DFT results

We ran HISS on a Si dangling bond backed by two C and one N near the nitrided SiO2/4H-SiC(11-20) interface (0.6 Å into the 4H-SiC from interface 2, total charge 0, reaction: Si-H + HF → Si-F + H2) (remark: one path at one site in one model; not checked against measurements) and found that its E(initial) w.r.t. isolated passivated site (q = 0) + gas-phase HF is 0.63 eV, its transition-state energy relative to the isolated neutral passivated site and gas-phase HF is 2.16 eV, its relative energy of the final state (zero = neutral passivated site alone + HF gas) is -0.01 eV and its reaction energy from isolated reactants to isolated products is -1.21 eV. When a Si dangling bond back-bonded to three Si atoms near the Si2N2O/Si(001) interface (1.0 Å into the Si from interface 2, total charge 0, reaction: Si-H + HF → Si-F + H2) is calculated with HSE06 (remark: one path at one site in one model; the bonds that change differ from those named; not checked against measurements), the E(initial) w.r.t. isolated passivated site (q = 0) + gas-phase HF is 0.65 eV, the transition-state energy relative to the isolated neutral passivated site and gas-phase HF is 2.26 eV, the relative energy of the final state (zero = neutral passivated site alone + HF gas) is 0.16 eV and the reaction energy from isolated reactants to isolated products is -0.63 eV. We ran HSE06 on Si DB with Si_2O backbonding near the SiO2/Si(001) interface (1.2 Å into the Si from interface 1, total charge 0, reaction: Si-H + HF → Si-F + H2) (remark: one path at one site in one model; the reactants have a lower arrangement; not checked against measurements) and found that its E(initial) w.r.t. isolated passivated site (q = 0) + gas-phase HF is 0.17 eV. We ran RPBE on a Si dangling bond (backed by two Si and one Ge, a centre of the Pb family) near the interface of SiO2 on Si0.75Ge0.25(001) with the in-plane lattice parameter of the Si0.75Ge0.25 fixed to that of Si (0.9 Å into the Si0.75Ge0.25 from interface 1, total charge 0, reaction: Si-H + HF → Si-F + H2) (remark: one path at one site in one model; not checked against measurements) and found that its E(initial) w.r.t. isolated passivated site (q = 0) + gas-phase HF is 0.15 eV, its transition-state energy relative to the isolated neutral passivated site and gas-phase HF is 1.56 eV and its reaction energy from isolated reactants to isolated products is -0.76 eV. When a Ga dangling-bond centre with two As and one O neighbours near the interface of Al2O3 and cation-terminated In0.5Ga0.5As(001) (0.5 Å into the In0.5Ga0.5As from interface 2, the lower cation-terminated (001) face of In0.5Ga0.5As against Al2O3, total charge 0, reaction: Ga-H + HF → Ga-F + H2) is calculated with r2SCAN (remark: one path at one site in one model; not checked against measurements), the E(initial) w.r.t. isolated passivated site (q = 0) + gas-phase HF is -0.42 eV, the transition-state energy relative to the isolated neutral passivated site and gas-phase HF is -0.30 eV, the relative energy of the final state (zero = neutral passivated site alone + HF gas) is -1.10 eV and the reaction energy from isolated reactants to isolated products is -1.22 eV. We ran r2SCAN on a near-interface Ga dangling bond with three N back-bonds at Si3N4 on both polar faces of GaN (0.6 Å into the GaN from interface 1, the Ga face, (0001), of GaN against Si3N4, total charge 0, reaction: among the atoms of Ga-H + HF, a step that breaks Ga-H, Ga-F, Si-F and N-H and forms Ga-F and H-H) (remark: one path at one site in one model; not checked against measurements) and found that its E(initial) w.r.t. isolated passivated site (q = 0) + gas-phase HF is -0.80 eV, its relative energy of the final state (zero = neutral passivated site alone + HF gas) is -0.34 eV and its reaction energy from isolated reactants to isolated products is -1.10 eV. We ran HISS on a Si dangling bond back-bonded to three Si atoms near the Al2O3/Si(001) interface (0.9 Å into the Si from interface 1, the upper (001) face of Si against Al2O3, total charge 0, reaction: Si-H + HF → Si-F + H2) (remark: one path at one site in one model; the bonds that change differ from those named; not checked against measurements) and found that its E(initial) w.r.t. isolated passivated site (q = 0) + gas-phase HF is -0.16 eV, its transition-state energy relative to the isolated neutral passivated site and gas-phase HF is 1.84 eV, its relative energy of the final state (zero = neutral passivated site alone + HF gas) is -0.21 eV and its reaction energy from isolated reactants to isolated products is -0.74 eV. When a Si dangling bond (backed by three Si, a centre of the Pb family) near the interface of interface between Si4O5N2 and Si(001) (0.9 Å into the Si from interface 1, total charge 0, reaction: Si-H + HF → Si-F + H2) is calculated with r2SCAN (remark: one path at one site in one model; the reactants have a lower arrangement; not checked against measurements), the E(initial) w.r.t. isolated passivated site (q = 0) + gas-phase HF is 0.51 eV. We ran HSE06 on near-interface trivalent silicon (two Si back bonds, one O back bond), HfO2/SiO2 bilayer on Si(001) (0.6 Å into the Si from interface 1, the upper (001) face of Si against SiO2, total charge 0, reaction: Si-H + HF → Si-F + H2) (remark: one path at one site in one model; not checked against measurements) and found that its E(initial) w.r.t. isolated passivated site (q = 0) + gas-phase HF is 0.64 eV, its transition-state energy relative to the isolated neutral passivated site and gas-phase HF is 1.43 eV, its relative energy of the final state (zero = neutral passivated site alone + HF gas) is -1.24 eV and its reaction energy from isolated reactants to isolated products is -1.03 eV. We ran RPBE on a Si dangling bond (backed by one Ge, one O and one Si) near the interface of HfO2/SiO2 on Si0.75Ge0.25(001) strained to Si (0.6 Å into the Si0.75Ge0.25 from interface 1, the upper (001) face of Si0.75Ge0.25 against SiO2, total charge 0, reaction: Si-H + HF → Si-F + H2) (remark: one path at one site in one model; not checked against measurements) and found that its E(initial) w.r.t. isolated passivated site (q = 0) + gas-phase HF is 1.10 eV, its transition-state energy relative to the isolated neutral passivated site and gas-phase HF is 1.66 eV, its relative energy of the final state (zero = neutral passivated site alone + HF gas) is -0.63 eV and its reaction energy from isolated reactants to isolated products is -0.97 eV.